DFT results

Crystal & System & Functional & Remark & Resistance–area product (RA) [fΩ m²] & Average electron reflection probability R from the lower TaC side [%] & Mean reflection coefficient for electrons arriving from the top Rh layer [%] & Specific Landauer conductance (per unit area) [×10¹⁵ S/m²] \\
\hline
rocksalt-TaC(001)/fcc-Rh(111) interface & listed from the bottom up, matched at 3:5 surface cells, strained by up to 2.2%, each crystal's close-packed rows turned from the last one's by 14° & PBEsol + Landauer transport & the same calculation in r2SCAN missed its lab check on sharp joins of pure metals; an idealized interface & 1.29 & 47.8 & 78.2 & 0.4877 \\